Computed values

GGA-PBE run on SrMg3 (#194) finished: enthalpy of mixing ΔH_mix with respect to pure P63/mmc strontium and P63/mmc magnesium = -16.16 meV/atom
r²SCAN run on SrMg (#65) (remark: doubtful: the cell and its end members may not have kept one structure) finished: enthalpy of mixing ΔH_mix with respect to pure P63/mmc strontium and P63/mmc magnesium = -53.00 meV/atom